Calculated properties

Formula	Space group	Case	Functional	Remark	Result
ordered Hf$_{0.25}$Zr$_{0.25}$Ti$_{0.5}$W$_2$	P3m1	+2.4% biaxial strain in the (0001) plane, other dimensions held	r2SCAN	-	DOS within ~0.4 eV of E$_F$ 0.520 states/eV per atom; E(ε) − E(0) 31.91 meV/atom; average in-plane stress (tensile positive) 11.34 GPa
WMo3N4	P63mc	at 7.5 GPa	r2SCAN+SOC	-	DOS within ~0.4 eV of E$_F$ 0.365 states/eV per atom
VMo$_2$N$_3$	P$\bar{6}$m2	+2.4% biaxial strain in the (11-20) plane	PBEsol	-	DOS within ~0.4 eV of E$_F$ 0.508 states/eV per atom; E(ε) − E(0) 24.91 meV/atom; average in-plane stress (tensile positive) 17.59 GPa
cubic perovskite SrFeO3	Pm-3m	no spin	revTPSS	doubtful	DOS within ~0.4 eV of E$_F$ 1.151 states/eV per atom
Hf2WTiO8	Cmm2	-1.2% uniaxial strain along [001]	PBEsol	-	DOS within ~0.4 eV of E$_F$ 0.358 states/eV per atom; spin polarization near E$_F$ 53.76 %; maximum local spin moment 1.031 Bohr magnetons; E(ε) − E(0) 1.799 meV/atom; applied uniaxial stress (σ > 0 for tension) -3.728 GPa
Ta$_2$WC$_3$	C2/m	+1% biaxial strain in the (001) plane	PBEsol	-	DOS within ~0.4 eV of E$_F$ 0.366 states/eV per atom; E(ε) − E(0) 4.323 meV/atom; average in-plane stress (tensile positive) 6.401 GPa
W$_3$VS$_8$	Imm2	+1% uniaxial strain along [100], other dimensions held	LDA	-	DOS within ~0.4 eV of E$_F$ 0.231 states/eV per atom; E(ε) − E(0) 1.319 meV/atom; applied uniaxial stress (σ > 0 for tension) 2.506 GPa
Cs$_2$YTa$_2$O$_8$	P4/mmm	-	PBE	doubtful	DOS within ~0.4 eV of E$_F$ 0.381 states/eV per atom
MnFe$_2$	C2/m	-2.25% uniaxial strain along [100]	rSCAN	doubtful	DOS within ~0.4 eV of E$_F$ 0.868 states/eV per atom; maximum local spin moment 2.171 Bohr magnetons
GdFeO3-type monostrontium ruthenate	-	-2.4% biaxial strain in the (100) plane	PBE	-	DOS within ~0.4 eV of E$_F$ 0.806 states/eV per atom
Pd8In3Bi	P-6m2	-	PBEsol	-	DOS within ~0.4 eV of E$_F$ 0.453 states/eV per atom
RuIrO4	P21/c	-1.5% biaxial strain in the (001) plane	PBEsol	-	DOS within ~0.4 eV of E$_F$ 0.547 states/eV per atom; E(ε) − E(0) 7.293 meV/atom; average in-plane stress (tensile positive) -7.984 GPa
Mg$_{14}$CdSb	P$\bar{6}$m2	-	r2SCAN	-	DOS within ~0.4 eV of E$_F$ 0.364 states/eV per atom
Zr$_3$Ta$_3$Mo$_2$Si$_4$	Amm2	+3.6% shear strain between [100] and [001]	rSCAN	-	DOS within ~0.4 eV of E$_F$ 0.612 states/eV per atom
Pb$_3$C$_2$Ge	P3m1	-	PBE	-	DOS within ~0.4 eV of E$_F$ 0.227 states/eV per atom
WMo2N3	P-3m1	-	r2SCAN+rVV10	-	DOS within ~0.4 eV of E$_F$ 0.454 states/eV per atom
Si3C	P3m1	at 4.5 GPa	GFN1-xTB (tight binding)	-	DOS within ~0.4 eV of E$_F$ 0.133 states/eV per atom
W$_2$MoReSe$_8$	P3m1	at 4 GPa	r2SCAN+rVV10	-	DOS within ~0.4 eV of E$_F$ 0.235 states/eV per atom
ordered Hf$_{0.5}$Zr$_{0.5}$N	Cm	-	rSCAN	-	DOS within ~0.4 eV of E$_F$ 0.308 states/eV per atom
In$_2$Ga$_3$AuSb$_6$	P3m1	-	LDA	-	DOS within ~0.4 eV of E$_F$ 0.278 states/eV per atom
RbAgCuBr$_4$	P4$_2$/mmc	+1% biaxial strain in the (100) plane	r2SCAN+D3(BJ)	-	DOS within ~0.4 eV of E$_F$ 0.176 states/eV per atom
WGe$_2$SiO$_8$	Immm	+1.2% biaxial strain in the (001) plane	LDA	-	DOS within ~0.4 eV of E$_F$ 0.216 states/eV per atom; E(ε) − E(0) 4.867 meV/atom; average in-plane stress (tensile positive) 6.615 GPa
Ta2NbPS10	Pmm2	at 1 GPa	r2SCAN	doubtful: the cell's symmetry or starting geometry may have kept it from a lower structure	DOS within ~0.4 eV of E$_F$ 0.417 states/eV per atom
Ba$_2$LaAu$_3$O$_7$	Pmmm	-	LAK	-	DOS within ~0.4 eV of E$_F$ 0.129 states/eV per atom
W$_2$CO	Cc	at 4 GPa	PBE	-	DOS within ~0.4 eV of E$_F$ 0.410 states/eV per atom
AuInFe$_4$Se$_8$	F$\bar{4}$3m	-	r2SCAN	-	DOS within ~0.4 eV of E$_F$ 0.556 states/eV per atom; spin polarization near E$_F$ -6.61 %; maximum local spin moment 2.089 Bohr magnetons
GaSb (gallium(III) antimonide)	Pa$\bar{3}$	-	PBEsol	-	DOS within ~0.4 eV of E$_F$ 0.185 states/eV per atom; energy relative to the R$\bar{3}$m phase -194.0 meV/atom
Ni$_7$Al$_2$Ge$_2$	P$\bar{6}$m2	-1.5% biaxial strain in the (0001) plane	PBEsol	-	DOS within ~0.4 eV of E$_F$ 0.494 states/eV per atom; E(ε) − E(0) 7.689 meV/atom; average in-plane stress (tensile positive) -7.032 GPa
NbNi$_9$Al$_2$	P4/mmm	+1.5% uniaxial strain along [100]	r2SCAN	doubtful	DOS within ~0.4 eV of E$_F$ 0.485 states/eV per atom
ordered IrNiGe$_{0.75}$Si$_{1.25}$	Pm	+1.8% shear strain between [100] and [001]	PBE	-	DOS within ~0.4 eV of E$_F$ 0.338 states/eV per atom
ordered Hf$_{0.2}$Ti$_{0.8}$S$_{0.6}$Se$_{1.4}$	P3m1	-	LDA	-	DOS within ~0.4 eV of E$_F$ 0.292 states/eV per atom
BiNbAs2I2	Imm2	-	r2SCAN	doubtful: the average over energy may be far from the value at the Fermi level itself, and can even change the other way	DOS within ~0.4 eV of E$_F$ 0.262 states/eV per atom